Computed values

Crystal & Space group & Functional & Result \\
\hline
calcium manganese arsenide Ca$_{2}$MnAs$_{2}$ & No. 36 & r²SCAN & mass per unit volume 3.88 g/cc; cohesive energy per atom 3.80 eV atom⁻¹ \\
manganese iron telluride MnFeTe$_{2}$ & No. 33 & r2SCAN+rVV10 & mass per unit volume 5.18 g/cc; E$_{hull}$ (compound itself excluded from the hull) 118 meV atom⁻¹; cohesive energy per atom 3.56 eV atom⁻¹ \\